Calculated properties

4H-SiC [P63mc, hexagonal], native carbon interstitial (C_i), spin state with total moment 2 μB for defect charge 0 and 1 μB for defect charge -1, metastable form of the defect at charge -1; DD-r²SCAN (remark: the spin is unsure); mass-weighted structural difference ΔQ = (Σ m_i ΔR_i²)^½ between charge states 0 and -1: 0.62 amu^½ Å; ΔR_max between charge states 0 and -1: 0.04 Å
beta-gallium sesquioxide [C2/m, no. 12], gallium-site technetium, on the Ga site with 4 O neighbours at a mean 1.84 Å, net spin 1 μB at charge +3 and 2 μB at charge +2, in a metastable form at charge +2; DD-r²SCAN; mass-weighted structural difference ΔQ = (Σ m_i ΔR_i²)^½ between charge states +3 and +2: 2.15 amu^½ Å; ΔR_max between charge states +3 and +2: 0.09 Å
β-Si3N4 [P63/m, hexagonal], osmium substitutional on silicon (Os_Si), spin magnetic moments of 1 and 2 μB in charge states -3 and -4, respectively; HISS (remark: one charge is never the lowest (negative U); the spin is unsure; an unsure charge correction); mass-weighted structural difference ΔQ = (Σ m_i ΔR_i²)^½ between charge states -3 and -4: 3.53 amu^½ Å; ΔR_max between charge states -3 and -4: 0.50 Å
zinc-blende SiGe [F-43m, cubic], boron-vacancy pair (B_Ge–V_Si), chemically ordered alloy, total spin moment of 1 μ_B in the 0 charge state and 2 μ_B in the -1 charge state; HSE06 (remark: the spin is unsure); mass-weighted structural difference ΔQ = (Σ m_i ΔR_i²)^½ between charge states 0 and -1: 3.44 amu^½ Å; ΔR_max between charge states 0 and -1: 0.20 Å
interstitial H near the interface of amorphous HfO2 on amorphous In3GaZn2O8, 0.6 Å into the amorphous HfO2 from interface 1, bonded to 1 O at charge +1, bonded to 2 Hf + 1 Zn at charge -1; HSE06 (remark: one site in one model; one charge is only metastable; this method missed its lab check; includes rebonding); mass-weighted atomic displacement on charge capture or emission, ΔQ (+1/-1): 10.3 amu^½ Å
alpha-GaN, osmium substitutional on gallium (Os_Ga), spin magnetic moments of 2 and 1 μB in charge states +3 and +2, respectively; HISS; mass-weighted structural difference ΔQ = (Σ m_i ΔR_i²)^½ between charge states +3 and +2: 1.77 amu^½ Å; ΔR_max between charge states +3 and +2: 0.08 Å
InGaZnO4 [P2/m], S on O's site, with its cations ordered, on the O site with 2 Ga + 2 Zn neighbours at a mean 1.99 Å, net spin 1 μB at charge +3 and 0 μB at charge +2, in a metastable form at charge +3; r2SCAN (remark: one charge is never the lowest (negative U); an unsure charge correction; one charge would lose its carrier to a band); mass-weighted structural difference ΔQ = (Σ m_i ΔR_i²)^½ between charge states +3 and +2: 4.16 amu^½ Å; ΔR_max between charge states +3 and +2: 0.36 Å
H interstitial near the interface between HfO2/SiO2 and Si0.75Ge0.25(001) strained to Si, 0.7 Å into the amorphous SiO2 from interface 4, the lower (001) face of Si0.75Ge0.25 against SiO2, bonded to 1 O at charge +1, bonded to 1 Si at charge -1; HSE06 (remark: one site in one model; one charge is only metastable; the defect moves or rebonds away from this site; its depth differs with its charge; this method missed its lab check; includes rebonding); mass-weighted atomic displacement on charge capture or emission, ΔQ (+1/0): 4.5 amu^½ Å
diamond cubic Si [Fd-3m, cubic], magnesium interstitial defect (Mg_i), spin magnetic moments of 1 and 0 μB in charge states +1 and 0, respectively; HSE06 (remark: depends on the cell's size); mass-weighted structural difference ΔQ = (Σ m_i ΔR_i²)^½ between charge states +1 and 0: 0.17 amu^½ Å; ΔR_max between charge states +1 and 0: 0.01 Å
α-quartz SiO2 [P3221, trigonal], iridium substitutional on silicon (Ir_Si), spin state with total moment 2 μB for defect charge +1 and 3 μB for defect charge 0, metastable form of the defect at charge +1; HISS; mass-weighted structural difference ΔQ = (Σ m_i ΔR_i²)^½ between charge states +1 and 0: 4.18 amu^½ Å; ΔR_max between charge states +1 and 0: 0.33 Å
c-In2O3, native oxygen interstitial (O_i), spin state with total moment 0 μB for defect charge +2 and 1 μB for defect charge +1, metastable form of the defect at charge +2; DD-r²SCAN; mass-weighted structural difference ΔQ = (Σ m_i ΔR_i²)^½ between charge states +2 and +1: 6.44 amu^½ Å; ΔR_max between charge states +2 and +1: 0.97 Å
monoclinic HfO2, cobalt substitutional on hafnium (Co_Hf), spin state with total moment 3 μB for defect charge +2 and 2 μB for defect charge +1, metastable form of the defect at charge +1; DD-r²SCAN (remark: the same atoms are lower as another defect; the spin is unsure); mass-weighted structural difference ΔQ = (Σ m_i ΔR_i²)^½ between charge states +2 and +1: 3.51 amu^½ Å; ΔR_max between charge states +2 and +1: 0.16 Å